Compound	Functional	Energy referenced to the starting point [eV]
Si: the Si(001) surface with 1 B, 1 P and 3 H added, and 1 Si removed, structure 93ce38	PBEsol	-1.54
HfO2: polar orthorhombic HfO2 with 1 Al added, and 1 Hf and 2 O removed, in charge state +1, structure f793d2	PBEsol	-0.32